* silicon tetrafluoride [I-43m]: r2SCAN+D3(BJ) computed band gap 8.9 eV
* Mg2SeTe [R-3m], uniaxial strain ∥ [1-100]: +1%, transverse dimensions constant: optB88-vdW energy relative to the unstrained cell 0.749 meV/atom, uniaxial stress, positive in tension 0.969 GPa